Q: What does LAK give for FeGaInMn in Pmmm, no. 47 (-3% biaxial strain in the (010) plane)?
A: The net magnetic moment is 1.50 μB/atom.